DFT results

hexagonal MoZrCS [P-6m2], +1% biaxial strain in the (0001) plane / GGA-PBEsol / calculated VBM–CBM gap: 0.0 eV
hexagonal SbVSe₄ [P-6m2], -1% biaxial strain in the (0001) plane / PBE+D3(BJ) / calculated VBM–CBM gap: 0.0 eV